Within r²SCAN on HSE06 geometries, a Hf–vacancy defect pair (Hf(La)–V(O)) in hexagonal La2O3 [P-3m1, no. 164] (charge -3, spin 1, on the O site with 4 La at a mean 2.39 Å, about Cs symmetry, nucleus: La with 7 O at 2.39 to 2.82 Å, 6.58 Å from the atom with the most spin) (remark: hardly checked against measurements for such a metal; the ground state is unsure; the orbital term is left out, and may be large; the isotropic part lacks core polarization) is found to have an isotropic part of the ¹³⁹La hyperfine tensor of 5.75 MHz and an anisotropic ¹³⁹La hyperfine coupling constant b (A∥ = a + 2b) of -0.35 MHz.